Simulation summary

Task: estimate the MACE-MPA-0 (machine-learned potential) result for Nb4Mo3Pt [Pmmm] (ε_biax = +4.5% in the (001) plane).
Answer: strain energy 62.30 meV per atom and average in-plane stress (tensile positive) 12.02 GPa

Q: What does GFN1-xTB (tight binding) give for 8H-SiC [P63mc] (uniaxial [1-100] strain of -3%)?
A: The strain energy is 11.45 meV per atom and the uniaxial tensile stress (negative in compression) is -10.82 GPa.

Q: What does DFT-PBEsol give for Ag2CdGeSe3Te [Cm] (ε_biax = -0.8% in the (010) plane)?
A: The strain energy is 0.788 meV per atom and the average in-plane stress (tensile positive) is -0.585 GPa.

Task: estimate the DFT-PBEsol result for Mg4SSe2Te [P-4m2] (uniaxial [110] strain of +0.8%).
Answer: strain energy 0.141 meV per atom and uniaxial tensile stress (negative in compression) 0.214 GPa

Task: estimate the PET-MAD-S 1.6 (machine-learned potential) result for ScAlN2 [P4/mmm] (+1.6% biaxial strain in the (001) plane, other dimensions held).
Answer: strain energy 7.965 meV per atom and average in-plane stress (tensile positive) 7.641 GPa

Q: What does SevenNet-0 (machine-learned potential) give for Sc9Hf2Zr [Immm] (uniaxially strained by -2.25% along [010], zero transverse strain)?
A: The strain energy is 3.599 meV per atom and the uniaxial tensile stress (negative in compression) is -2.086 GPa.

Task: estimate the DFT-r2SCAN result for M-type LuTaO4 [C2/c] (-1.5% uniaxial strain along [001], other dimensions held).
Answer: strain energy 3.107 meV per atom and uniaxial tensile stress (negative in compression) -5.697 GPa

Q: What does DFT-PBEsol give for ordered CdS0.25Se0.75 [R3m] (+2% biaxial strain parallel to (0001), zero out-of-plane strain)?
A: The strain energy is 8.017 meV per atom and the average in-plane stress (tensile positive) is 2.262 GPa.

Q: What does PET-MAD-S 1.6 (machine-learned potential) give for Be3ZnSe4 [P-43m] (+1.5% biaxial strain in the (110) plane, other dimensions held)?
A: The strain energy is 4.612 meV per atom and the average in-plane stress (tensile positive) is 2.561 GPa.

Task: estimate the DFT-PBEsol result for Pb4SnS3Se2 [Imm2] (-3% biaxial strain parallel to (100), zero out-of-plane strain).
Answer: strain energy 21.47 meV per atom and average in-plane stress (tensile positive) -4.653 GPa

Task: estimate the r²SCAN+rVV10 result for orthorhombic GeS (+4.5% [010]/[100] shear strain).
Answer: strain energy 3.282 meV per atom and τ 1.105 GPa

Task: estimate the PET-OMat-S (machine-learned potential) result for Ca2Mg2Au4AlGa [C222] (-4.5% biaxial strain parallel to (010), zero out-of-plane strain).
Answer: strain energy 38.08 meV per atom and average in-plane stress (tensile positive) -6.876 GPa

Q: What does GFN1-xTB (tight binding) give for CaF2-type CoSi2 (ε_biax = -1% in the (111) plane)?
A: The strain energy is 1.861 meV per atom and the average in-plane stress (tensile positive) is -2.295 GPa.

Task: estimate the DFT-PBEsol result for tetragonal SrC2 (ε_biax = +1.2% in the (110) plane).
Answer: strain energy 1.707 meV per atom and average in-plane stress (tensile positive) 1.762 GPa

Task: estimate the GFN1-xTB (tight binding) result for Ti2Ge5C7 [R3m] (+2.4% biaxial strain parallel to (0001), zero out-of-plane strain).
Answer: strain energy 16.23 meV per atom and average in-plane stress (tensile positive) 8.394 GPa

Q: What does DFT-PBEsol give for Ag2Au2SnPbO4 [C2] (ε_biax = -1% in the (001) plane)?
A: The strain energy is 0.713 meV per atom and the average in-plane stress (tensile positive) is -0.689 GPa.

Task: estimate the PET-OMAD-S (machine-learned potential) result for sinoite (Si2N2O) (-4.5% biaxial strain parallel to (010), zero out-of-plane strain).
Answer: strain energy 47.31 meV per atom and average in-plane stress (tensile positive) -14.18 GPa

Q: What does vdW-DF3-opt1 give for monoclinic InTaO4 (ε_biax = -0.5% in the (001) plane)?
A: The strain energy is 0.690 meV per atom and the average in-plane stress (tensile positive) is -1.453 GPa.

Task: estimate the DFT-r2SCAN result for ordered Sn0.125Si0.875 [P-4m2] (ε_biax = +0.5% in the (001) plane).
Answer: strain energy 0.549 meV per atom and average in-plane stress (tensile positive) 0.806 GPa

Task: estimate the r²SCAN+D3(BJ) result for SiSSe [Ima2] (+2% biaxial strain parallel to (010), zero out-of-plane strain).
Answer: strain energy 4.076 meV per atom and average in-plane stress (tensile positive) 1.211 GPa

Q: What does DFT-r2SCAN give for In5NP3As [Imm2] (uniaxial [100] strain of -2%)?
A: The strain energy is 2.961 meV per atom and the uniaxial tensile stress (negative in compression) is -2.001 GPa.

Task: estimate the DFT-PBEsol result for ordered Zr0.5Ti0.5O2 [C2] (ε_biax = -1.5% in the (001) plane).
Answer: strain energy 3.651 meV per atom and average in-plane stress (tensile positive) -3.024 GPa

Q: What does DFT-r2SCAN give for MgCN2 [P63/mmc] (+0.75% [1-100]/[11-20] shear strain)?
A: The strain energy is 0.104 meV per atom and the τ is 0.416 GPa.

Task: estimate the PET-OMat-S (machine-learned potential) result for AuSn2 [Pnnm] (ε_biax = +1.5% in the (010) plane) (remark: doubtful: it relaxed to a cell whose proportions differ from the given one's by over 8%).
Answer: strain energy 1.714 meV per atom and average in-plane stress (tensile positive) 0.569 GPa

Task: estimate the PET-OMAD-S (machine-learned potential) result for Mg2CdZnTe4 [P-4m2] (ε_biax = +3% in the (110) plane).
Answer: strain energy 6.961 meV per atom and average in-plane stress (tensile positive) 1.122 GPa

Q: What does PET-OMAD-S (machine-learned potential) give for MgCdSSe [R3m] (ε_biax = -1.5% in the (0001) plane)?
A: The strain energy is 3.083 meV per atom and the average in-plane stress (tensile positive) is -1.338 GPa.

Task: estimate the DFT (LDA) result for Ag2PtF6 [R-3] (+1.5% [1-100]/[0001] shear strain) (remark: doubtful: it relaxed to a cell whose proportions differ from the given one's by over 8%).
Answer: strain energy 0.127 meV per atom and τ 0.218 GPa

Q: What does r²SCAN+rVV10 give for PbSnSeTe [Amm2] (+2% biaxial strain parallel to (010), zero out-of-plane strain)?
A: The strain energy is 5.099 meV per atom and the average in-plane stress (tensile positive) is 1.331 GPa.

Task: estimate the DFT-HSE06 result for WC-type ZrS (ε_biax = -2% in the (10-10) plane).
Answer: strain energy 13.25 meV per atom and average in-plane stress (tensile positive) -6.241 GPa

Q: What does rVV10 give for PH4Br [P4/nmm] (+3% [100]/[001] shear strain)?
A: The strain energy is 0.549 meV per atom and the τ is 0.455 GPa.

Q: What does PET-OMat-S (machine-learned potential) give for Ga2AlInAs3Sb [Cm] (ε_biax = +1% in the (100) plane)?
A: The strain energy is 2.049 meV per atom and the average in-plane stress (tensile positive) is 1.191 GPa.

Task: estimate the r²SCAN+D3(BJ)-ATM result for CdCN2 [R-3m] (ε_biax = +1% in the (0001) plane).
Answer: strain energy 1.098 meV per atom and average in-plane stress (tensile positive) 1.326 GPa